Simulation summary

Q: What does HISS give for Zr_Al point defect close to the interface of amorphous ZrO2 on amorphous Al2O3 (1.0 Å deep in the a-Al2O3 layer measured from interface 1, bonded to 5 O) (remark: one site in one model; the glass itself may hold the carrier; not converged with the cell's size; the same calculation in HSE06 missed its lab check)?
A: The transition level above valence band of amorphous ZrO2 (+1/-1) is 5.29 eV.